Benchmark for BaLi2SnSe4 (I-42m)

### Lattice constant a
| source | value | notes |
|---|---|---|
| DFT-PBE | 7.163 Å | calculated |
| lab | 7.12 Å | tetragonal |

### Lattice constant c
| source | value | notes |
|---|---|---|
| DFT-PBE | 8.693 Å | calculated |
| lab | 8.45 Å | tetragonal |

### Band gap
| source | value | notes |
|---|---|---|
| DFT-HSE06 | 2.61 eV | calculated |
| DFT-r2SCAN | 2.10 eV | calculated |
| G0W0 with spin-orbit coupling | 3.28 eV | calculated |
| r2SCAN+rVV10 | 2.06 eV | calculated |
| GW (G₀W₀@r2SCAN) | 3.30 eV | calculated |
| PBE0@PBE | 3.18 eV | calculated |
| DFT-PBE | 1.61 eV | calculated |
| HSE06@PBE | 2.49 eV | calculated |
| PW91 | 1.59 eV | calculated |
| an optimally tuned hybrid with spin-orbit coupling | 3.27 eV | calculated |
| LAK | 2.28 eV | calculated |
| lab | 2.18 eV | tetragonal |